Computed values

1. hydroxylated monoclinic HfO2(-111), with 2.3 terminal OH, 2.3 bridging OH and 2.3 H2O per nm², one impact of a neutral 50 eV Ar atom, normal-incidence trajectory, lateral offset 1.16 Å from H (0.2 Å above top) and 1.18 Å from O (0.3 Å below top), T = 0 K: r2SCAN+rVV10 on r2SCAN geometries (remark: not checked against measurements; a longer run might end differently; one trajectory, not a mean) lasting change in total energy on going from the undisturbed target and free incident particle to the relaxed target plus any departed particles at rest 1.11 eV
2. bare monoclinic ZrO2(-111) substrate, ordered monolayer of the carboxylic acid C7H5F9O2 (R-COOH → RCOO* + H*, R = 1H,1H,2H,2H-perfluorohexyl, H* on a surface anion): r2SCAN+rVV10 on rev-vdW-DF2 geometries (remark: not checked against measurements; a small difference, which magnifies errors) ΔE_rxn per additional molecule for a coverage change from 2.25 to 3.38 nm⁻² (exothermic if negative) -2.3 eV
3. non-crystalline Ga-Zn oxide of metal composition Ga:Zn = 5:1, O atom (bonded to 2 Ga and 1 Zn; 3.20 Å from the defect) (the lower in coupling of 2 such) at an O vacancy (charge 0; the missing O was bonded to 2 Ga and 1 Zn; nearest metals Zn at 1.6 Å, Ga at 1.7 Å, Ga at 1.7 Å, Ga at 3.2 Å and Ga at 3.7 Å): r²SCAN (remark: such values missed their lab check; a learned potential made the glass) ¹⁷O NMR quadrupolar coupling parameter C_Q -5.87 MHz, electric field gradient asymmetry parameter 0.62
4. Si(100)-(2×1) slab with one OH at the same end of every dimer in a row and one H at the opposite end, N atom (in a molecule with no bond to the surface; bonded to H and 2 Si; accepting an H bond from O, donating an H bond to O) of intact adsorbed SiMe3(NHSiMe3), at a coverage of 0.85/nm²: r2SCAN+rVV10 (remark: the surface is metastable, as it has a lower form) bond length d(N-H) 1.02 angstrom, bond length d(N-Si) 1.76 angstrom, H···A hydrogen-bond length (accepted from O) 1.79 angstrom, H···O hydrogen-bond length (as donor) 2.22 angstrom, height z (z = 0 at the top heavy atom of the adsorbate-free surface) 2.0 angstrom
5. amorphous In-Ga-Zn oxide (In:Ga:Zn = 2:1:2), In atom (bonded to 6 O at 2.12 to 2.32 Å), defect-free, quenched sample 7: LAK on r2SCAN geometries (remark: such values missed their lab check, which had only other elements; a learned potential made the glass) indium-115 quadrupolar coupling C_Q 85 MHz
6. amorphous SiO2 with 4.1 OH per nm², reaction O-H* + O-GeF3* → (O)2GeF2* + HF (later ligand exchange; following O-H* + GeF4 → O-GeF3* + HF; the grafted Ge is bonded to one O and one OH of the surface), 1.45 nm² cell: transition-state theory on HSE06-D3(BJ)//r2SCAN+rVV10 (remark: r2SCAN+rVV10 missed its lab check on barriers; one patch of a glass that a learned potential made) base-10 logarithm of the barrier-crossing rate constant in s⁻¹ at 100 °C 1.0, base-10 logarithm of the barrier-crossing rate constant in s⁻¹ at 200 °C 3.4, base-10 logarithm of the barrier-crossing rate constant in s⁻¹ at 300 °C 5.0, base-10 logarithm of the barrier-crossing rate constant in s⁻¹ at 400 °C 6.1
7. uncovered (0001) face of ruthenium, band of the skeletal bend at N bonded to two C and two Ru (mixed with the antisymmetric Ru-N stretch of N bonded to two C and two Ru; the 2nd highest in wavenumber of 3 such; one mode per cell) at the reacting site before the step NMe2* → NMe* + CH3* (earlier: NMe2 is adsorbed alone), computational cell 1.0 nm² in area: r2SCAN+rVV10 (remark: such values missed their lab check in r2SCAN+rVV10) harm. freq. 414 1/cm, harmonic frequency ω of the deuterated analog (D for H) 374 1/cm
8. β-Si3N4(0001) slab with 6.0 NH2 and 6.0 NH surface sites per nm², reaction N-Ta(NtBu)(NEt2)2* + N2H4 → N-Ta(NtBu)(NEt2)(NHNH2)* + HNEt2 (co-reactant's ligand exchange; following N-H* + Ta(NtBu)(NEt2)3 → N-Ta(NtBu)(NEt2)2* + HNEt2; the grafted Ta is bonded to one NH of the surface), simulation box cross-sectional area: 1.50 nm2: HSE06-D3(BJ)//r2SCAN+rVV10 (remark: r2SCAN+rVV10 missed its lab check on barriers; a higher saddle may lie on the way) ΔE‡ relative to the adsorbed reactants 1.06 eV, ΔE_TS (vs. separated reactants) 0.57 eV, reverse barrier from the adsorbed products 0.47 eV